At the r2SCAN meta-GGA level, VRu3Si2 (110) [P4/mmm] (6.2-Å-thick slab) shows a net magnetization of 0.0 μ_B/atom. According to r2SCAN meta-GGA, YScInAl (110) [F-43m] (5.0-Å-thick slab) has an electron work function of 3.4 eV. At the r2SCAN meta-GGA level, yttrium incorporated on the lanthanum sublattice (YLa) in CaLa2Pd3 [P4/mmm] (1-in-8 replacement) shows a density of states within about 0.4 eV of the Fermi energy of 0.579 states/eV per atom. According to M05, Ba2HgPSb [P-1] has a calculated largest energy gap near the Fermi level of 1.773 eV and a calculated occupied-unoccupied gap of 1.773 eV. At the HSEsol+SOC level, AgVF6 (100) [C2/m] (11.8-Å-thick slab) shows a conduction band minimum below the vacuum level of 6.5 eV. According to r2SCAN meta-GGA, Si substituting for As in Ga4NP2As [P-4m2] (1 in 4) has a length of lattice vector a of 3.718 Å, a cell parameter along the c axis of 10.53 Å, a ⟨d_NN⟩ (dopant site, 4-fold coordination) of 2.370 Å and a lattice volume change on a per-atom basis of -0.244 %. According to r2SCAN+SOC, a neutral tungsten monovacancy (VW) in ditungsten nitride [P63/mmc] (24-atom simulation cell, W-rich chemical potentials) (remark: doubtful: it includes the strain energy of another functional's geometry) has a defect formation enthalpy ΔH_f of 2.1 eV. At the AM05 level, the (001) surface of GeTe2 [C2/c] (20.1 Å film) shows a conduction band minimum below the vacuum level of 4.9 eV.